Task: estimate the LDA result for the (010) facet of TaNSe (P2_1/c, monoclinic) (8.6 Å film).
Answer: E_vac − E_CBM 6.0 eV